Simulation summary

rhombohedral Rb4Np3PuSe8 (R-3m) by r2SCAN+rVV10 → saturation magnetisation μ_0M_s 0.39 T
monoclinic La8CoPt2 (C2/m) by r2SCAN → saturation magnetisation μ_0M_s 0.024 T, spin polarisation P(E_F) 15 %
tetragonal Cs3MnF7 (P4/mbm) by r2SCAN+U → saturation magnetisation μ_0M_s 0.16 T
Ag3PdCl8 (R-3m) by r2SCAN+rVV10 → saturation magnetisation μ_0M_s 0.041 T, spin polarisation P(E_F) -93 %
Sr7EuIr2O12 (R32) by r2SCAN → saturation magnetisation μ_0M_s 0.25 T, spin polarisation P(E_F) -98 %
cubic Co2Pd (Fd-3m) by r2SCAN → saturation magnetisation μ_0M_s 1.31 T, spin polarisation P(E_F) -64 %
orthorhombic TiFe2Pt3 (Pmmm) by r2SCAN → saturation magnetisation μ_0M_s 0.83 T, spin polarisation P(E_F) -29 %
trigonal SrZnMnF6 (P312) by r2SCAN+U → saturation magnetisation μ_0M_s 0.44 T
Ba3Ag2Ge3 (Cmcm) by r2SCAN → saturation magnetisation μ_0M_s 0.026 T, spin polarisation P(E_F) 22 %
trigonal CsCaUCl6 (P-31c) by r2SCAN+U → saturation magnetisation μ_0M_s 0.10 T
monoclinic Hf4Cr2In5 (P2/m) by r2SCAN → saturation magnetisation μ_0M_s 0.25 T, spin polarisation P(E_F) -8 %
Ca2MgNpO6 (P21/c) by r2SCAN → saturation magnetisation μ_0M_s 0.092 T